First-principles data

C12H28Cd3N30O2 in C2 was studied in r²SCAN+rVV10, where its second-order elastic constant C11 equals 67.8 GPa, its second-order elastic constant C12 equals 31.9 GPa, its second-order elastic constant C13 equals 25.8 GPa, its second-order elastic constant C22 equals 41.4 GPa, its second-order elastic constant C23 equals 18.6 GPa and its second-order elastic constant C33 equals 49.6 GPa.
Within r²SCAN+rVV10, La8As3Se5 in R-3m is found to have a shortest La–As bond length of 3.02 Å and a shortest La–Se bond length of 3.06 Å.